Crystal, Symmetry, System, Functional, Remark, Result
scheelite-type ScLiF4(001) surface, -, 12.5-Å-thick slab, GGA-PBEsol, -, calculated band gap 6.15 eV
hexagonal Ru2LaBa3O9, P63/mmc, "neutral Ru on the Ba site (Ru_Ba) (9-fold site), 30-atom supercell, elemental reference states", GGA-PBEsol, doubtful, formation energy 7.68 eV
Hf3Ru2Ni, P4/mmm, "(110) surface, 9.0 Å film", optPBE-vdW, -, work function 4.39 eV
monoclinic FeIn7Se8, Cm, dopants on mutually distant sites, r2SCAN+D3(BJ), -, shortest distance between the two Fe atoms 5.330 Å
orthorhombic Ca2CdSbBi, Cmc21, -, HISS, -, calculated band gap 0.62 eV
MgZnO2, P3m1, -, HISS, -, volume 11.7 Å³/atom
zinc blende InSb, -, "Gd-on-In substitution (Gd_In), 1/16 substitution", SevenNet-l3i5 (machine-learned potential), -, substitution energy -0.41 eV
orthorhombic AlLa3Mg(001) surface, Cmcm, 10.9-Å-thick slab, BLYP, -, density of states within about 0.2 eV of the Fermi level 1.082 states/eV per atom
monoclinic MoTa3As4P4, Cm, "W-on-Ta substitution (W_Ta) (next to 5 As, 3 P and 3 Ta), 1/9 substitution", HSE, -, substitution energy 1.43 eV
trigonal Ba3Si6N2O12, P-3, "As-on-N substitution (As_N), 1/4 substitution", GGA-PBEsol, doubtful: two programs disagree under PBEsol, substitution energy 5.66 eV
tetragonal ordered Hf0.5Ti1.5Cu(110) surface, P4mm, 6.3-Å-thick slab, HSE, -, work function 3.94 eV
Sn3Si3N8, Cc, -, GGA-PBEsol, -, volume 13.4 Å³/atom
rhombohedral Bi2Se2Te, R3m, "2D sheet, number of layers: 2", r2SCAN+D3(BJ), doubtful, electron affinity 4.42 eV
rhombohedral Ti2Si5C7, R3m, -, GGA-PBEsol, -, formation energy -0.16 eV/atom
tetragonal Al2Cu5Ni, P4/mmm, "neutral Ni on the Cu site (Ni_Cu) (next to 4 Al and 8 Cu), 32-atom simulation cell", r²SCAN, -, mean outward shift of the defect site's first shell of neighbours -0.015 Å; largest shift of a host atom 0.048 Å
tetragonal MnSrGe(100) surface, P4/nmm, 9.9-Å-thick slab, r²SCAN, doubtful: it includes the strain energy of another functional's geometry, surface energy 0.99 J/m2
rock salt TaC, -, -, r²SCAN, -, density of states within about 0.2 eV of the Fermi level 0.296 states/eV per atom; mean Fermi velocity 10.17 10⁵ m/s
orthorhombic ReMoW2S8, Imm2, "Ta-on-W substitution (Ta_W), 1/4 substitution", HSE, "doubtful: the average over energy may be far from the value at the Fermi level itself, and can even change the other way", density of states within about 0.4 eV of the Fermi level 0.185 states/eV per atom
PbGe4O9, P-6c2, -, r2SCAN0, -, calculated band gap 5.85 eV
monoclinic BiCd2Ag3O6, C2/m, "S-on-O substitution (S_O) (site 2 of 2), 1/18 substitution", r²SCAN, -, lattice constant a 5.861 Å; lattice constant b 10.24 Å; lattice constant c 6.817 Å; mean distance from the doped site to its 4 nearest neighbours 2.488 Å; change in volume per atom 2.092 %
monoclinic SnTiS3Se, Cm, "2D sheet, 1L", HISS, -, calculated smallest direct gap 1.698 eV
Ta4Cr, -, "(100) film, about 7 Å thick ({210} on the underlying cubic axes), with Nb for the outermost Ta", HSE, -, calculated band gap 0.00 eV
NbCo4Ni, F-43m, "Hf substituting for Nb, 1 in 4", r2SCAN+rVV10, -, substitution energy -0.72 eV
tetragonal SnTe3(110) surface, P4/mmm, 18.9-Å-thick slab, MS-PBEl, doubtful: it includes the strain energy of another functional's geometry, surface energy 0.11 J/m2